Computed values

r2SCAN predicts that Pb substituting for Nb in Zr2TaNbN4 [Pmm2] (1 in 4) has a ΔE_sub of 6.5 eV. PBE predicts that bismuth at the yttrium position (Bi_{Y}) in NaYS2 [R-3m, No. 166] (1 in every 7 substituted) has a ΔE_sub of 4.5 eV. SevenNet-0+D3(BJ) (machine-learned potential) predicts that chlorine at the selenium position (Cl_{Se}) (site 4 of 6) in Hf4SSe6Te [Pm, No. 6] (1 in every 12 substituted) has a ΔE_sub of -0.6 eV. PET-OMat-S (machine-learned potential) predicts that yttrium at the calcium position (Y_{Ca}) in CrB-type CaSi (1 in every 16 substituted) has a ΔE_sub of -0.3 eV. PET-OMat-S (machine-learned potential) predicts that Ni substituting for Co in Co2Pd [P-3m1] (1 in 18) has a ΔE_sub of -0.1 eV. PBEsol predicts that iron at the cobalt position (Fe_{Co}) in half-Heusler MnCoTe (1 in every 8 substituted) has a ΔE_sub of 0.3 eV. AM05 gives tungsten at the hafnium position (W_{Hf}) in Hf2CN [R-3m, No. 166] (1 in every 14 substituted) (remark: doubtful: it includes the strain energy of another functional's geometry) a ΔE_sub of 2.8 eV. PBE+D3(BJ) gives Sb substituting for Mg in Mg2Si [Fm-3m] (1 in 32) (remark: doubtful: it includes the strain energy of another functional's geometry) a ΔE_sub of 1.5 eV. SevenNet-0 (machine-learned potential) gives antimony at the tungsten position (Sb_{W}) in TaWTe4 [P-6m2, No. 187] (1 in every 4 substituted) (remark: doubtful: it includes the strain energy of another functional's geometry) a ΔE_sub of 1.1 eV. PBEsol predicts that S substituting for Cl (site 2 of 2) in Ca6As2Cl3Br3 [P-4m2] (1 in 6) has a ΔE_sub of 2.1 eV. r2SCAN predicts that silver at the magnesium position (Ag_{Mg}) in ilmenite-type MgGeO3 [R-3, No. 148] (1 in every 8 substituted) has a ΔE_sub of 7.2 eV. PBE+D3 gives silicon at the antimony position (Si_{Sb}) in Ga4P2AsSb [P3m1, No. 156] (1 in every 4 substituted) (remark: doubtful: it includes the strain energy of another functional's geometry) a ΔE_sub of 0.0 eV. r2SCAN+SOC predicts that B substituting for C in HfWCN [P3m1] (1 in 9) (remark: doubtful: it includes the strain energy of another functional's geometry) has a ΔE_sub of 1.1 eV. SevenNet-l3i5 (machine-learned potential) predicts that gallium at the aluminum position (Ga_{Al}) (11-fold site) in Sc3Ta3Al2N2 [Amm2, No. 38] (1 in every 6 substituted) has a ΔE_sub of -0.4 eV. PBE+D3 predicts that bismuth at the germanium position (Bi_{Ge}) (6-fold site) in Ge2SiN4 [Imma, No. 74] (1 in every 8 substituted) (remark: doubtful: it includes the strain energy of another functional's geometry) has a ΔE_sub of 5.5 eV. LDA predicts that carbon at the nitrogen position (C_{N}) (site 1 of 8) in SiGe5N8 [Pm, No. 6] (1 in every 16 substituted) (remark: doubtful: it includes the strain energy of another functional's geometry) has a ΔE_sub of 3.9 eV. PET-OMat-S (machine-learned potential) predicts that titanium at the hafnium position (Ti_{Hf}) in HfNbN2 [P3m1, No. 156] (1 in every 9 substituted) has a ΔE_sub of 0.0 eV. PBE gives arsenic at the sulfur position (As_{S}) (next to 3 Be and 1 Zn) in BeZnS2 [P3m1, No. 156] (biaxial ε_∥ = -3% on (0001), doping level 1/18) a ΔE_sub of 2.9 eV. MACE-MPA-0 (machine-learned potential) gives nitrogen at the oxygen position (N_{O}) (site 8 of 8) in Hf3ZrO8 [P1, No. 1] (1 in every 16 substituted) a ΔE_sub of 5.1 eV. LDA predicts that tin at the arsenic position (Sn_{As}) in Si3As4 [P-43m, No. 215] (1 in every 16 substituted) has a ΔE_sub of 0.9 eV. PET-OMAD-S (machine-learned potential) gives bismuth at the calcium position (Bi_{Ca}) in CaZn2Sb2 [P-3m1, No. 164] (1 in every 6 substituted) a ΔE_sub of 2.8 eV. PBE gives carbon at the fluorine position (C_{F}) in Li2F [P-3m1, No. 164] (1 in every 9 substituted) a ΔE_sub of 8.0 eV. LDA gives germanium at the arsenic position (Ge_{As}) in LiBeAs [P4/nmm, No. 129] (1 in every 8 substituted) (remark: doubtful: it includes the strain energy of another functional's geometry) a ΔE_sub of 1.3 eV. PET-OMat-S (machine-learned potential) predicts that phosphorus at the selenium position (P_{Se}) (site 2 of 5) in Cd3Mg3SSe5 [P3m1, No. 156] (1 in every 20 substituted) has a ΔE_sub of 1.6 eV. PET-MAD-S 1.6 (machine-learned potential) gives Hf substituting for Zr in Zr3TaC4 [Pm-3m] (1 in 12) a ΔE_sub of -0.2 eV. PBEsol predicts that germanium at the aluminum position (Ge_{Al}) in Pt6ZnAl [P4/mmm, No. 123] (1 in every 4 substituted) has a ΔE_sub of 1.6 eV. PBE gives gold at the nickel position (Au_{Ni}) in MnNiTi2O6 [R3, No. 146] (1 in every 4 substituted) a ΔE_sub of 2.6 eV. PBE+D3(BJ) gives lead at the antimony position (Pb_{Sb}) in BiSbSTe2 [R3m, No. 160] (1 in every 7 substituted) a ΔE_sub of 0.0 eV. LDA predicts that arsenic at the selenium position (As_{Se}) in W2S3Se [P-3m1, No. 164] (1 in every 6 substituted) (remark: doubtful: it includes the strain energy of another functional's geometry) has a ΔE_sub of 1.5 eV. r2SCAN predicts that gold at the manganese position (Au_{Mn}) in Rb2MnS2 [Ibam, No. 72] (1 in every 6 substituted) (remark: not the ground state) has a ΔE_sub of 2.2 eV. PET-OMat-S (machine-learned potential) predicts that boron at the nitrogen position (B_{N}) (next to 5 Hf and 1 V) in Hf3VN4 [Cmmm, No. 65] (1 in every 16 substituted) has a ΔE_sub of 2.2 eV. PBEsol+D3 predicts that germanium at the tin position (Ge_{Sn}) in Mg2SnSiN4 [I-4, No. 82] (1 in every 4 substituted) (remark: doubtful: it includes the strain energy of another functional's geometry) has a ΔE_sub of -1.0 eV.